| Formula | Symmetry | System | Theory | Remark | Result | lab value |
|---|---|---|---|---|---|---|
| Sc4SiN3 | P6_3/mmc | - | DFT (r2SCAN) | - | magnetic moment 0.00 μ_B/atom | - |
| Sr3GaN3 | P6_3/m | - | DFT (r2SCAN) | - | ρ_calc 4.64 g/cm3; energy relative to the most stable decomposition products -30 meV per atom; E_coh 4.03 eV/atom | density = 4.616 g/cm³ (hexagonal, 235 K, X-ray density) |
| (10-10)-oriented Nb2ReMn3 surface | P6_3/mmc | - | DFT (r2SCAN) | - | γ_surf 2.31 J m⁻² | - |
| A15 Mo3Os | - | - | DFT (PBEsol) | - | ρ_calc 13.15 g/cm3; energy relative to the most stable decomposition products 27 meV per atom; density of states at the Fermi level 0.93 per eV per atom | density = 13.1 g/cm³ (approximate) |
| NdMn4Si2 | P4_2/mnm | temperature: 300 | Boltzmann equation in r2SCAN | - | mean fractional phonon linewidth at T = 300 K from r²SCAN Boltzmann transport calculations 0.93 %; relative coherence contribution to the lattice thermal conductivity at 300 K (BTE, r2SCAN) 1.88 % | - |
| O3-LiMoO2 | - | - | DFT (PBEsol) | - | shear modulus 109 GPa; elastic modulus (E) 273 GPa | - |
| BiMg2FeO6 | R3 | start: r²SCAN | spin-polarised G0W0@r2SCAN | - | lowest empty d level relative to the conduction band minimum (G0W0 on top of r²SCAN) 0.42 eV | - |
| Tb5SnTe4 | I4/m | - | r2SCAN+rVV10 | 4f moments left out | magnetic moment 0.00 μ_B/atom | - |